PBEsol predicts that In4Cu4SeS7 (space group #44) has an energy of mixing from CuInS2 and CuInSe2 in the P-4m2 structure of 3.182 meV/atom.